Hf3ZrC3N (space group Cm), P substituting for N (P_{N}) (next to 3 Hf and 3 Zr), 1 in 6 by r²SCAN -> unit cell dimension a 5.714 Å, lattice parameter b 3.299 Å, lattice constant c 21.62 Å, doped-site bond distance d_avg, averaged over the 6 nearest neighbours 2.492 Å, change in cell volume per atom 2.051 %
YbCuAs2 (space group P4/nmm), (100)-oriented surface, 9.7 Å film by HSE -> WF 4.46 eV
NbNi2 (space group P63/mmc), neutral Nb on the Ni site (Nb_{Ni}) (site 1 of 2), 36-atom cell by GGA-PBEsol -> density of states within about 0.4 eV of the Fermi energy 1.248 states/eV per atom
Hf2Zr2SnS10 (space group C2/m), free-standing 2D crystal, 2 layers by DFT-LDA -> E_vac − E_CBM 5.79 eV
CuBSSe (space group Cc), (010) surface, 3.6 Å film by GGA-PBEsol -> calculated smallest valence-to-conduction band gap at the same k-point 1.679 eV
LaTlSeTe (space group R3m), (11-20)-oriented surface, 4.5 Å film by GW (G0W0@r2SCAN) -> calculated bandgap 4.28 eV
Nb14PtSn (space group Cmmm), neutral Sn on the Nb site (Sn_{Nb}) (site 5 of 6), 32-atom cell, from the pure elements by GGA-PBEsol -> defect formation energy -0.23 eV
ScAl4N5 (space group Immm) by HSE -> average electron effective mass 0.49 m0
Ag4CuIn (space group P4/mmm), (110)-oriented surface, 4.2 Å film by HISS (remark: doubtful: it includes the strain energy of another functional's geometry) -> surface energy σ 0.87 J/m2
Zr2Ti3Ni2 (space group C2/m), Au substituting for Ni (Au_{Ni}), 1 in 8 by HSE -> density of states within about 0.4 eV of the Fermi energy 0.676 states/eV per atom
AgMnTiS4 (space group Imma), Zr substituting for Ti (Zr_{Ti}), 1 in 4 by r²SCAN (remark: doubtful: it includes the strain energy of another functional's geometry) -> substitutional energy -0.78 eV
Nb3IrPt2 (space group P4/mmm), (101)-oriented surface, 8.2 Å film by r²SCAN -> WF 4.50 eV
Pt3Sn (space group P63/mmc), (0001)-oriented surface, 6.9 Å film by r²SCAN -> surface energy σ 1.24 J/m2
BaPtZn3 (space group Cmc21) by vdW-DF-C09 (remark: doubtful: it includes the strain energy of another functional's geometry) -> heat of formation -0.36 eV/atom
Ba3ScTa2O9 (space group P-3m1) by r2SCAN+rVV10 -> density of states within about 0.4 eV of the Fermi energy 0.193 states/eV per atom
Hf2S (space group P63/mmc), Pd substituting for Hf, 1 in 16 by r²SCAN -> density of states within about 0.4 eV of the Fermi energy 0.419 states/eV per atom
Mg3Hf3Zr (space group P63/m), (0001)-oriented surface, 4.9 Å film by r2SCAN+SOC -> density of states within about 0.2 eV of the Fermi energy 1.092 states/eV per atom
Ga4Al4TeSe7 (space group P3m1), Hg substituting for Ga (Hg_{Ga}) (site 2 of 4), 1 in 16 by r2SCAN+D3(BJ) -> unit cell dimension a 3.803 Å, lattice constant c 32.35 Å, doped-site bond distance d_avg, averaged over the 4 nearest neighbours 2.624 Å, change in cell volume per atom -0.365 %
Hf4ZrAl (space group P-6) by GGA-PBEsol -> heat of formation -0.12 eV/atom
TaS5 (space group P21/m), free-standing 2D crystal, 1 layer by mBEEF -> density of states within about 0.2 eV of the Fermi energy 0.256 states/eV per atom
Mg2SeTe (space group P3m1), (11-20) surface, 13.2 Å film by HISS (remark: doubtful: it includes the strain energy of another functional's geometry) -> surface energy σ 0.36 J/m2
CdBr2, sheet by HSE -> E_vac − E_CBM 3.57 eV
ZrCrB (space group P4/nmm), (001)-oriented surface, 13.4 Å film by GGA-PBEsol -> WF 3.65 eV
Y4CS3 (space group I4/mmm), (100) surface, 8.1 Å film by HSE -> calculated bandgap 0.00 eV
Ta5Cu (space group C2/m) by SevenNet-l3i5 (machine-learned potential) (remark: doubtful: it relaxed to a cell whose proportions differ from the given one's by over 8%) -> polycrystalline shear modulus in the Voigt-Reuss-Hill approximation 41.64 GPa, VRH Young's modulus 116.5 GPa, Poisson's ratio (Hill) 0.400, longitudinal sound speed in the polycrystalline material 4.006 km/s, polycrystalline shear wave velocity 1.639 km/s, Debye temperature from elastic wave velocities 213.6 K
K2ZrF6 (potassium fluorozirconate) (space group C2/c), (110)-oriented surface, 11.3 Å film by DFT-LDA -> ionization potential (IP) 7.41 eV
Ba3SrO4 (space group Amm2) by GGA-PBEsol -> calculated bandgap 1.68 eV
rock-salt TaC (space group Fm-3m), Pd substituting for Ta, 1 in 16 by r2SCAN-L (remark: doubtful: it includes the strain energy of another functional's geometry) -> substitutional energy 4.76 eV
Nb2MoSiGe (space group Pmc21) by GGA-PBEsol -> average volume per atom 15.5 Å3/atom
Ga5AlN5As (space group Cm), neutral N vacancy (V_{N}) (site 2 of 5), 36-atom cell, from the pure elements by r²SCAN -> defect formation energy 3.56 eV
HfZrMo2O10 (space group P-1) by HSE (remark: doubtful: it relaxed to a cell whose proportions differ from the given one's by over 8%) -> formation energy referenced to the C2/c phases of ZrMoO5 and HfMoO5 -0.476 meV atom⁻¹
LiBa5Nb4O15 (space group R-3m), neutral O vacancy (site 2 of 3), 25-atom cell, from the pure elements by SevenNet-l3i5 (machine-learned potential) -> defect formation energy 5.17 eV